When an In atom (neighbours O at 2.05, 2.30, 2.33 and 2.35 Å; nearest metal In at 3.22 Å; 2.09 Å from the defect) with the most spin in its sphere at an O vacancy (charge +1; the missing O was bonded to 3 In; nearest metals In at 2.1 Å, In at 2.3 Å, In at 2.4 Å, Ga at 3.6 Å and Zn at 3.7 Å) in low-density amorphous InGaZnO4 (5.53 g/cm³) is calculated with LAK on r²SCAN geometries (remark: not checked against measurements; a learned potential made the glass; the isotropic part lacks core polarization; this form is never the stable one in HSE06), the isotropic ¹¹⁵In hyperfine coupling is 5090 MHz, the principal ¹¹⁵In hyperfine value (smallest in size) is 5023 MHz, the principal ¹¹⁵In hyperfine value (middle in size) is 5028 MHz and the principal ¹¹⁵In hyperfine value (largest in size) is 5218 MHz.
When an O atom (in C9H17N2O3Zr; bonded to C and O; accepting an H bond from O) of the adsorbed product of the step O-Zr(C5H5)(NMe2)2* + O3 → O-Zr(C5H5)(NMe2)(NMeCH2-OOOH)* (earlier: ZrCp(NMe2)3 binds at O-H and loses NMe2 as HNMe2) on (101) face of alpha-cristobalite SiO2 carrying 4.9 hydroxyls per square nanometre as single silanols (coverage = 0.61/nm2) is calculated with r²SCAN ΔSCF on r²SCAN+rVV10 geometries (remark: not checked against measurements; the product may have lower forms; less sure, as electrons probably drifted into a level that the hole pulls down), the core-level O 1s binding-energy shift (relative to O bonded to O in gaseous O3) is -2.81 eV and the final-state (screening) part of the O 1s shift (relative to O bonded to O in gaseous O3) is -2.15 eV.